Computed values

We ran HSE06 on La substituting for Zr (La_Zr) in baddeleyite (ZrO2) (charge +1, spin 1, about C1 symmetry, nucleus: O with 3 Zr at 2.09 to 2.28 Å and 1 O at 2.29 Å, 2.29 Å from the atom with the most spin) (remark: a lower, rearranged state exists) and found that its ¹⁷O isotropic hyperfine coupling constant is -28.2 MHz, its ¹⁷O dipolar hyperfine coupling T (A∥ = a_iso + 2T) is -35.2 MHz, its e²qQ/h for ¹⁷O is -7.38 MHz, its nuclear quadrupole coupling asymmetry η is 0.21, its ∫(ρ↑ − ρ↓) dV over the atom's Voronoi cell is 0.443 electrons and its atomic s spin population ρs (PAW sphere) is 0.010 electrons.